Calculated properties

Crystal, Symmetry, System, Method, Remark, Result
Zr4Al3, "P6/mmm, no. 191", "chemical (antisite) disorder, long-range order parameter S = 0.01, with 1 fully ordered and 0 fully disordered, static lattice, directionally averaged", LDA + Kubo-Greenwood on PBEsol geometries, "not checked against measurements; the lattice partly rebuilt itself on relaxing; a cell changed shape, which a film might not allow", residual (zero-temperature) resistivity 168 μΩ·cm
Al3Ti, I4/mmm, "randomly placed interstitial C atoms, D022 structure, 6.2 per 100 lattice sites, atoms at rest, averaged over directions", PBEsol + Kubo-Greenwood, not checked against measurements; the extrapolation to zero broadening is over 20% unsure, residual (zero-temperature) resistivity 60.2 μΩ·cm; ratio of residual resistivity ρ_0 to defect content 9.6 μΩ cm per % of sites
Ru, "P63/mmc, no. 194", "random distribution of Ga on the Ru sublattice, concentration of 12.0 per 100 host sites, no thermal vibrations, isotropic average", LDA + Kubo-Greenwood on PBEsol geometries, -, residual (zero-temperature) resistivity 72.7 μΩ·cm; ratio of residual resistivity ρ_0 to defect content 6.1 μΩ cm per % of sites
VSi2, "P6222, no. 180", "random vacancies on the Si sublattice, Mott two-current model, 12.2 in every 100 lattice sites, equivalent to 18% of Si sites, spins initialized ferromagnetically, lattice vibrations neglected, direction-averaged", r²SCAN + Kubo-Greenwood on PBEsol geometries, "spin mixing could raise it; the host has few or slow carriers, so it may be off severalfold; some moments ended antiparallel, which may not be the lowest order; the lattice partly rebuilt itself on relaxing; a cell changed shape, which a film might not allow; this functional tends to overestimate metals' moments", residual (zero-temperature) resistivity 226 μΩ·cm; ratio of residual resistivity ρ_0 to defect content 19 μΩ cm per % of sites